First-principles data

According to PET-OMat (a learned potential that was trained on PBE), at its own relaxed structure and not DFT's, alpha-Ta5Si3 [I4/mcm] has an E_form of -0.61 eV/atom. In experiments on it, the formation enthalpy is -74.7 kcal/mol, or -0.405 eV/atom (298 K). At the OFR2 level, pyrite-type NiS2 [Pa-3] shows an E_form of -0.36 eV/atom. Experiment gives it a formation enthalpy of -133.89 kJ/mol (298 K).